We ran r²SCAN+rVV10//rev-vdW-DF2 on the reaction NbH(Cp)* → NbH* + (Cp)* on Si-terminated NbSi2(10-12) (remark: this method puts whole depositions too far uphill; the surface itself rearranges) and found that its ΔE$_{rxn}$ (species adsorbed separately) is 2.25 eV. We ran r²SCAN on O trapped at a vacancy of Ni in Ni2Al3 (P-3m1) (O next to 4 Al) and found that its Bader charge on O is -1.80 e and its O Bader volume is 14.3 Å3. We ran binary-encounter-Bethe (BEB) theory on Hartree-Fock orbitals with an ωB97M-V threshold on gaseous Si(NMe2)(OH) (name: (dimethylamido)(hydroxo)silicon) (remark: not checked against measurements) and found that its electron-impact ionisation rate coefficient for Maxwellian electrons at kT = 2 eV is 4.6e-16 m³/s, its electron-impact ionisation rate coefficient for Maxwellian electrons at kT = 3 eV is 3.1e-15 m³/s, its electron-impact ionisation rate coefficient for Maxwellian electrons at kT = 5 eV is 1.8e-14 m³/s and its electron-impact ionisation rate coefficient for Maxwellian electrons at kT = 10 eV is 8.7e-14 m³/s. When (2,4-dimethylpentadienyl)(ethylcyclopentadienyl)ruthenium adsorbed on a full inhibitor layer of bis(dimethylamino)dimethylsilane (bound by SiMe2(NMe2)2 → SiC4H12N* + C2H6N*; 1.1 per nm²), less one molecule per cell, on bare TiN(100) (1.78 nm² cell) is calculated with transition-state theory on r²SCAN+rVV10 (remark: not checked against measurements; its electronic state is in doubt; with estimated vibrations), the Arrhenius parameter E$_{a}$ of molecular desorption at 250 °C is 1.10 eV, the log10(A$_{des}$ / s⁻¹) for molecular desorption at 250 °C is 18.9, the log10 of the first-order rate constant for molecular desorption in s⁻¹ at 150 °C is 5.8, the log10 of the first-order rate constant for molecular desorption in s⁻¹ at 250 °C is 8.3 and the log10 of the first-order rate constant for molecular desorption in s⁻¹ at 350 °C is 10.0. We ran HSE06 (partly with r²SCAN force constants) + T-matrix and Boltzmann transport on I$_{\mathrm{Si}}$ in diamond cubic Si (Fd$\bar{3}$m, No. 227) (+1 charge state, excluding phonon scattering by free carriers) (remark: the same calculation in r2SCAN missed its lab check on dopants that give free carriers; rough, as its electronic state depends on the k-points) and found that its threshold defect concentration (10% decrease in lattice thermal conductivity κ$_{lat}$, 300 K) is 1.6e+18 cm⁻³ and its threshold defect concentration (50% decrease in lattice thermal conductivity κ$_{lat}$, 300 K) is 3.6e+19 cm⁻³. When Sc$_{3}$P (Pnma, No. 62) (relaxed using the r2SCAN functional, c the shortest axis and b the longest) is calculated with r²SCAN + Boltzmann transport with a constant mean free path (remark: not checked against measurements), the Δρ$_{⊥}$/ρ$_{0}$ (orbital, averaged over three axes, Bλ = 100 T·nm) is 4.0 %, the Δρ$_{⊥}$/ρ$_{0}$ (orbital, averaged over three axes, Bλ = 1000 T·nm) is 100 %, the orbital magnetoresistance with field parallel to current (average of three axes, B times mean free path = 100 T nm) is 1.6 % and the orbital magnetoresistance with field parallel to current (average of three axes, B times mean free path = 1000 T nm) is 19 %. When slip by 1/2[1-10] on (111) in AlSb (F-43m) (in the shuffle set, with 10×10²⁰ free holes per cm³) is calculated with r²SCAN, the Burgers vector magnitude of the slip is 4.368 angstrom. When gaseous SnFBr3⁺ (doublet, cation of: tribromofluorotin) is calculated with ωB97X-D3(BJ), the maximum Br–Sn–F valence angle is 117 degrees. When AlMe2(OiPr) adsorbed on fluorinated monoclinic HfO2(001), with 7.6 bridging F per nm² (molecularly adsorbed at 0.95 per nm²) is calculated with r²SCAN+rVV10 (remark: one of several forms of this termination; the surface is metastable, as it has a lower form), the slab deformation energy is 0.63 eV, the adsorbate distortion energy is 0.92 eV, the ΔE$_{int}$ of the deformed adsorbate and slab is -4.50 eV and the nonlocal dispersion component of E$_{ads}$ is -0.57 eV. We ran transition-state theory on optB88-vdW//r²SCAN+rVV10 on the reaction Ru(EtCp)2 → C14H17Ru* + H* (by C-H scission; Ru(EtCp)2 = bis(ethylcyclopentadienyl)ruthenium) at a full inhibitor layer of butanethiol (bound by BuSH → C4H9S* + ½ H2; 5.7 per nm²) on Ru (0001), bare (surface cell area 1.57 nm², p = 10 Pa) (remark: not checked against measurements; a structure isn't fully relaxed; from a constrained structure, not a true saddle; the final products' energy is unknown; with estimated vibrations) and found that its base-10 logarithm of the per-site net rate in s⁻¹ at 150 °C, assuming no competing reactions is -52.9, its base-10 logarithm of the per-site net rate in s⁻¹ at 250 °C, assuming no competing reactions is -43.1 and its base-10 logarithm of the per-site net rate in s⁻¹ at 350 °C, assuming no competing reactions is -36.4. We ran CCSD(T)//ωB97X-D3(BJ) on gaseous Sb4 (name: tetraantimony) (remark: not checked against measurements) and found that its ionisation energy (vertical) is 8.09 eV, its adiabatic ionization energy is 7.67 eV, its adiabatic EA is 0.83 eV and its anion vertical detachment energy is 1.32 eV. When gold-vacancy-assisted migration of gold-site cobalt in Au (Fm$\bar{3}$m, No. 225) (path: the lowest for long-range travel) is calculated with r²SCAN (remark: a rival form or path lies close; the same calculation in PBEsol missed its lab check), the migration volume (positive if pressure raises the barrier) is 3.1 Å3, the strain derivative of the migration barrier for biaxial strain in the (111) plane (tensile positive), minimum over orientations is -22 meV/%, the maximum ∂E$_{m}$/∂ε$_{biax}$ over orientations, (111) plane, tensile strain positive is -11 meV/%, the smallest signed change in migration barrier per unit tensile strain over all orientations, uniaxial stress along [100] is -41 meV/% and the (∂E$_{m}$/∂ε)_max over orientations, uniaxial stress along [100], tension positive is 17 meV/%. When the reaction Ru(EtCp)2 → Ru(EtCp)* + EtCp* (Ru(EtCp)2 = bis(ethylcyclopentadienyl)ruthenium) on Mo (110), bare (surface cell area 1.12 nm²) is calculated with optB88-vdW//r²SCAN+rVV10 (remark: not checked against measurements), the reaction energy to the adsorbed products relative to the separated reactants (annealed surface) is -3.95 eV. We ran RPBE ΔSCF on r²SCAN+rVV10 geometries on a surface Ir atom (bonded to 9 Ir, and to N of the adsorbate; level with the adsorbate-free surface's top heavy atom; one of 3 alike) beside the adsorbed product of the step N2H4 → NHNH2* + H* (N2H4 dissociates at a bond to H) on bare (111)-oriented iridium surface (adsorption density 0.98 nm⁻²) (remark: the product may have lower forms) and found that its Ir 4f7/2 core-level binding energy relative to E$_{F}$ (calibrated against one experimental peak) is 60.65 eV and its Ir 4f7/2 core-level shift with respect to the substrate line is -0.16 eV. We ran PBEsol ΔSCF on r²SCAN+rVV10 geometries on a Cl atom (bonded to Hf) of intact adsorbed HfCl4 on NH$_{2}$- and NH-covered beta-phase Si$_{3}$N$_{4}$(0001) (6.0 and 6.0 per nm², respectively) (adsorption density 0.67 nm⁻²) (remark: its lab check passed, but had no case like this) and found that its Cl 2p3/2 core-electron binding energy (CEBE) from the adsorbate-free substrate's vacuum level on a scale anchored to one measured line is 202.96 eV. When one Co adatom on unsupported graphene with one missing C atom, under 6% biaxial tension is calculated with HSE06+rVV10 on r²SCAN+rVV10 geometries (remark: the same calculation in r2SCAN+rVV10 missed its lab check), the binding energy at the most stable site, relative to the free atom (positive = bound) is 6.86 eV, the E$_{TS}$ − E$_{free}$ atom for penetration through the sheet is -5.63 eV, the most favorable site energy, adatom on the perfect sheet as reference is -6.15 eV and the energy relative to an adatom on the pristine sheet at the transition state for passing through is -4.92 eV.